Task: estimate the LDA result for 2D TaOBrI of NbOI2 type with alternating Br–I bridge order and metal pairing across Br (energy-minimized from a polar starting model) (remark: not checked against measurements; it has no polar well).
Answer: lattice constant along the metal-oxygen chain axis 3.833 Å, lattice constant along the halogen-bridged axis 7.159 Å, thickness between its outer atomic planes 4.18 Å and metal dimerization (long minus short metal-metal distance across the halogen bridges) 1.256 Å